Simulation summary

We ran GGA-PBEsol on the [010] step on the (100) surface of Al (Fm-3m) (obtained from the unreconstructed stepped (501) surface with single-layer steps and 10.0 Å terraces) and found that its decrease in step formation energy per step period upon structural relaxation is 53 meV, its excess broken bonds over the flat terrace per repeat unit of the step edge (bond length ≤ 3.41 Å) is 2, its periodicity L along the step direction is 4.02 angstrom and its step height h is 2.01 angstrom.
We ran GGA-PBEsol on the A step, running along a close-packed direction and exposing a square microfacet, on N-terminated (111) terraces of TiN (Fm-3m) (unreconstructed single-layer step, vicinal (113) surface, terrace width 4.3 Å, second most stable edge termination in PBEsol at mid-range chemical potentials, lowest-coordinated atom Ti (CN 3), deficit of 1.3 N atoms per period relative to bulk and terraces) and found that its decrease in step formation energy per step period upon structural relaxation is -1683 meV, its excess broken bonds over the flat terrace per repeat unit of the step edge (bond length ≤ 2.53 Å) is 0.0, its periodicity L along the step direction is 2.98 angstrom and its step height h is 2.43 angstrom.
We ran GGA-PBEsol on the step edge parallel to [-12-10] (vicinal tilt toward (0001)) between (10-11) terraces of Ru (P6_3/mmc) ((10-12) vicinal slab, no reconstruction, step height 1 layer, terrace width 6.0 Å, short first interlayer spacing on the terrace, second-lowest-energy step-edge termination (PBEsol), minimum coordination number 7 at Ru) and found that its decrease in step formation energy per step period upon structural relaxation is 92 meV, its excess broken bonds over the flat terrace per repeat unit of the step edge (bond length ≤ 3.15 Å) is 1.38, its periodicity L along the step direction is 2.69 angstrom and its step height h is 2.04 angstrom.
When the step along [1-10] on the (110) surface of NiAl (Pm-3m) (unreconstructed, one layer high, from the vicinal (2 2 -1) surface with terraces 5.7 Å wide, second lowest-energy edge termination in PBEsol at midway chemical potentials, whose least coordinated atom is Ni with 7 neighbours, with 0.5 fewer Al atoms per period than the crystal and its terraces would have) is calculated with GGA-PBEsol, the decrease in step formation energy per step period upon structural relaxation is 200 meV, the excess broken bonds over the flat terrace per repeat unit of the step edge (bond length ≤ 2.98 Å) is 4, the periodicity L along the step direction is 4.05 angstrom and the step height h is 2.02 angstrom.
When the step along [1-11] on the (110) surface of WSi2 (C11b structure, unreconstructed, one layer high, from the vicinal (2 1 -1) surface with terraces 5.9 Å wide, third lowest-energy edge termination in PBEsol at midway chemical potentials, whose least coordinated atom is W with 5 neighbours, with 1 fewer Si atom per period than the crystal and its terraces would have) is calculated with GGA-PBEsol, the decrease in step formation energy per step period upon structural relaxation is 203 meV, the excess broken bonds over the flat terrace per repeat unit of the step edge (bond length ≤ 3.13 Å) is 4, the periodicity L along the step direction is 4.52 angstrom and the step height h is 2.27 angstrom.
When the A step (close-packed, with a square microfacet) on the (111) surface of Ir (Fm-3m) (unreconstructed, one layer high, from the vicinal (112) surface with terraces 6.3 Å wide) is calculated with GGA-PBEsol, the decrease in step formation energy per step period upon structural relaxation is 152 meV, the excess broken bonds over the flat terrace per repeat unit of the step edge (bond length ≤ 3.25 Å) is 2, the periodicity L along the step direction is 2.71 angstrom and the step height h is 2.21 angstrom.
We ran GGA-PBEsol on the close-packed A-step edge (square microfacet) on the (111) face of Rh (Fm-3m) (obtained from the unreconstructed stepped (335) surface with single-layer steps and 8.5 Å terraces) and found that its decrease in step formation energy per step period upon structural relaxation is 69 meV, its excess broken bonds over the flat terrace per repeat unit of the step edge (bond length ≤ 3.20 Å) is 2, its periodicity L along the step direction is 2.67 angstrom and its step height h is 2.18 angstrom.
When the close-packed B-type step (triangular microfacet) on the (111) surface of Cu (Fm-3m) (obtained from the unreconstructed stepped (553) surface with single-layer steps and 9.5 Å terraces) is calculated with GGA-PBEsol, the decrease in step formation energy per step period upon structural relaxation is 43 meV, the excess broken bonds over the flat terrace per repeat unit of the step edge (bond length ≤ 3.03 Å) is 2, the periodicity L along the step direction is 2.52 angstrom and the step height h is 2.06 angstrom.